Calculated properties

Ra2AmMoO6 [Fmmm] by r²SCAN+U → V/N 15.9 Å3/atom
Ca3Pt3Ge [C2/m] by DFT (r2SCAN) → V/N 22.0 Å3/atom
ordered Hf$_{0.5}$Zr$_{0.5}$Si [Pmn2$_1$, No. 31] by DFT (r2SCAN) → V/N 17.3 Å3/atom
Na$_4$Cd$_3$Se$_5$ [Pnma, No. 62] by r²SCAN+rVV10 → V/N 24.9 Å3/atom
Ag$_5$S [Cmmm, No. 65] by DFT (r2SCAN) → V/N 17.4 Å3/atom
HgRuF$_6$ [P-1, No. 2] by DFT (r2SCAN) → V/N 14.3 Å3/atom
SrHgSnS$_4$ [Ama2, No. 40] by r²SCAN+rVV10 → V/N 25.8 Å3/atom
KLiTiN$_2$ [C2/m, No. 12] by DFT (r2SCAN) → V/N 14.6 Å3/atom
Pd$_6$Al$_2$B [Fm-3m, No. 225] by DFT (r2SCAN) → V/N 14.0 Å3/atom
EuScSi$_2$O$_7$ [C2, No. 5] by DFT (r2SCAN) → V/N 12.4 Å3/atom
La$_2$Pt$_2$GeAs [P-6m2, No. 187] by DFT (r2SCAN) → V/N 22.8 Å3/atom
Ge$_2$O$_3$F$_2$ [P-1, No. 2] by DFT (r2SCAN) → V/N 9.8 Å3/atom
Eu$_2$H$_2$IBr [P4mm, No. 99] by r²SCAN+rVV10 → V/N 22.3 Å3/atom
CsGaAsH [P3m1, No. 156] by r²SCAN+rVV10 → V/N 24.0 Å3/atom
PtCu4Zn5 [P4/mmm] by DFT (r2SCAN) → V/N 12.8 Å3/atom
C$_{22}$H$_{12}$Cl$_2$N$_2$O [P-1, No. 2] by r²SCAN+rVV10 → V/N 10.9 Å3/atom